Within r2SCAN + a wind-force scattering model, the impurity-diffusion jump of one nickel atom into a neighboring ruthenium vacancy in Ru (P63/mmc) (jump vector (0.33, 0.67, 0.5) in fractional coordinates, jump length 2.64 Å) (remark: this method missed its lab check; not relaxed in its magnetic state; the calculated sign isn't robust; its sign is often wrong in transition metals) is found to have a wind effective charge–resistivity product K for current along the hop direction (negative if the atom is pushed with the electrons) of 22 μΩ-cm, a product of resistivity and wind effective charge number, K, current along the c axis (negative if the atom is pushed with the electrons) of 13 μΩ-cm and an electromigration wind-force coefficient K, Z*_wind·ρ, current ⊥ c (negative when the force is along the electron flow) of 39 μΩ-cm.